First-principles data

With HSE06, we obtain for Ce2N2Se in P-3m1 an E_form of -1.92 eV atom⁻¹.
With LDA, we obtain for HfSnPtS6 in P312 (remark: doubtful: it includes the strain energy of another functional's geometry) an E_form of -0.83 eV atom⁻¹.